{"compound": "Ag8Ge4OSe4S7", "space_group": "P1", "method": "r²SCANh", "theoretical bandgap [eV]": 1.50}
{"compound": "Sc5GeTe4", "space_group": "I4/m", "system": "(110)-oriented surface", "method": "r²SCAN", "γ_surf [J/m2]": 0.54}
{"compound": "AlInAuCuSe4", "space_group": "I-4", "method": "HSE06+D3", "theoretical minimum vertical gap between the valence and conduction bands [eV]": 1.07, "theoretical electronic band gap Eg with SOC included [eV]": 1.02, "density ρ [g cm⁻³]": 6.35}
{"compound": "KAgBiCl5", "space_group": "C2/c", "method": "HSEsol", "theoretical minimum vertical gap between the valence and conduction bands [eV]": 3.50, "theoretical electronic band gap Eg with SOC included [eV]": 2.71, "density ρ [g cm⁻³]": 3.58, "E_compound − E_competing phases [meV atom⁻¹]": 19}
{"compound": "InHg2Br", "space_group": "Cmcm", "method": "r²SCAN+rVV10", "formation energy per atom [eV per atom]": -0.35}
{"compound": "Cr4Al3Mg4BiS16", "space_group": "P2/m", "method": "HSE", "density ρ [g cm⁻³]": 3.36, "E_compound − E_competing phases [meV atom⁻¹]": 32}
{"compound": "Mo2MnB2", "space_group": "P4/mbm", "system": "(111) surface", "method": "r²SCAN", "γ_surf [J/m2]": 3.38}
{"compound": "Ti4CdN3", "space_group": "P6_3/mmc", "method": "r²SCAN", "density ρ [g cm⁻³]": 6.08, "E_compound − E_competing phases [meV atom⁻¹]": 24, "cohesive energy (E_coh) [eV per atom]": 5.80, "density of states at the Fermi level [per eV per atom]": 0.55}
{"compound": "lithium niobite (LiNbO2)", "space_group": "P6_3/mmc", "method": "HSE", "theoretical minimum vertical gap between the valence and conduction bands [eV]": 2.41, "theoretical electronic band gap Eg with SOC included [eV]": 2.35}
{"compound": "HgLuCsTe3", "space_group": "Cmcm", "system": "(010)-oriented surface", "method": "r²SCAN+rVV10", "γ_surf [J/m2]": 0.30}
{"compound": "PbSnB2O6", "space_group": "R-3", "method": "r²SCAN", "ionisation energy of a hydrogen-like donor [meV]": 57.1, "effective Bohr radius of a hydrogenic donor [Å]": 9.1, "static dielectric constant for point-charge screening": 14.4}
{"compound": "Pt2Ir", "space_group": "P-3m1", "method": "r²SCAN", "total magnetic moment per atom [Bohr magnetons per atom]": 0.00}
{"compound": "Sc4SbTe3", "space_group": "R-3m", "method": "r²SCAN+rVV10", "⟨γ⟩_Wulff [J/m2]": 0.62, "degree of flatness of the equilibrium particle shape": 1.011, "elongation of the Wulff shape": 1, "particle sphericity from the Wulff construction": 0.82, "formation energy at a particle size of 5 nm [eV per atom]": -1.126}
{"compound": "WNbS4", "space_group": "Pm", "method": "r²SCAN+rVV10", "shear modulus of elasticity [GPa]": 38, "modulus of elasticity [GPa]": 93}
{"compound": "Al28Hf14C35O", "space_group": "R3", "system": "without spin polarization", "method": "r²SCAN", "average volume per atom [Å³ per atom]": 11.6}
{"compound": "AlCo2Si2", "space_group": "P-3m1", "system": "B interstitial defect", "method": "r²SCAN", "change in total cell magnetisation on addition of one boron atom [Bohr magnetons]": 0.00}